Simulation summary

- ordered SnS0.5Se0.5, ultrathin sheet: LDA electron affinity 3.58 eV
- ordered W0.5Mo0.5S2, ultrathin sheet, +3% uniaxial strain in its plane, at right angles to a shortest lattice vector: TPSS electron affinity 4.19 eV
- MoSSe, ultrathin sheet: PBE (remark: doubtful) electron affinity 4.45 eV
- PbO, ultrathin sheet: HSE06 electron affinity 1.75 eV